Computed values

With PBE, we obtain for MgF2 in Imma (started as C2/m) a lowest zone-center optical phonon frequency (negative if imaginary) of 42.74 cm^-1 and a relative permittivity ε_r (electronic contribution, averaged over directions) of 1.588. In the lab, MgF2 (rutile, P42/mnm) shows an electronic permittivity of 1.9.
With rigid-ion Morse (force field), we obtain for Cu₂ScAlO₄ in P-6m2, No. 187 (+3% isotropic strain within the (11-20) plane) a mean atomic volume of 11.8 Å3/atom.
Calculations on Li₂LaAl in Fm-3m, No. 225 with PBE yield a lowest zone-center optical phonon frequency (negative if imaginary) of 155.0 cm^-1.
Calculations on CaMn₄O₈ in R-3m, No. 166 (+0.5% isotropic strain within the (0001) plane) with PBE yield a magnetic moment of 0.77 μB per atom.
With LDA, we obtain for Ga₂Al₂SiO₈ in Cm, No. 8 (+1.5% isotropic strain within the (001) plane) an electron effective mass m* of 0.36 m0.
With PBEsol, we obtain for GaAlB2N4 in R3m a lattice constant a of 2.865 Å, a c of 28.22 Å, a ρ of 4.330 g/cm³ and a mean nearest-neighbour distance of 1.658 Å.
Calculations on Co2Pt2TiGe in P-6m2 with PBE yield a magnetic moment of 0.33 μB per atom.
Calculations on NaS in Fm-3m (at 6 GPa) with r2SCAN yield a density of states N(E) averaged over approximately E_F ± 0.2 eV of 1.540 states/eV per atom, a mean magnitude of the group velocity on the Fermi surface of 2.397 10⁵ m/s and an enthalpy relative to the P63/mmc phase of 618.1 meV/atom.